DFT results

an O vacancy in amorphous InGaZnO4 of low density (4.75 g/cm³), mean over samples | HSE06 (relaxed in HSE06) + transition-state theory with r2SCAN prefactors (remark: a learned potential made the glass; not checked against measurements) | Arrhenius Ea of defect diffusivity D, charge +2, 100–400 °C 1.61 eV